Computed values

## TaMoCN in P-3m1, P_C center, sublattice concentration 1/8
r²SCAN-L results
density of electronic states g(E) within roughly 0.4 eV on either side of the Fermi level: 0.341 states/eV per atom

## AgSbS2 in Pnma, (100) surface plane, 15.4 Å thick film
r2SCAN results
valence band maximum below the vacuum level: 5.71 eV

## Ga3B2NP4 in R3m, (11-20) surface plane, 3.4 Å thick film
WC results
valence band maximum below the vacuum level: 5.62 eV

## Au4InGa2 in R-3m, (10-11) surface plane, 10.9 Å thick film
PBEsol results
density of electronic states g(E) within roughly 0.2 eV on either side of the Fermi level: 0.329 states/eV per atom

## Sc5Ru4Rh in P4/mmm
PBEsol results
K_0: 155 GPa

## Sc2RuNi in Fm-3m, Lu_Sc center, sublattice concentration 1/16
r2SCAN results
cell parameter a: 6.354 Å
mean distance between the dopant and its 8 nearest neighbours: 2.786 Å
relative change in volume per atom: 0.796 %

## Sr2ZrO4 in Pbam, (010) surface plane, 10.2 Å thick film
HSE06 results
valence band maximum below the vacuum level: 5.27 eV

## La3BiTe2 in C2/m
PBEsol results
density of electronic states g(E) within roughly 0.4 eV on either side of the Fermi level: 0.600 states/eV per atom
polycrystalline shear modulus in the Voigt-Reuss-Hill approximation: 27.83 GPa
VRH-averaged elastic modulus E: 72.07 GPa
Hill-averaged Poisson ratio: 0.295
longitudinal acoustic velocity (polycrystalline average): 3.627 km s⁻¹
aggregate shear-wave velocity V_S: 1.956 km s⁻¹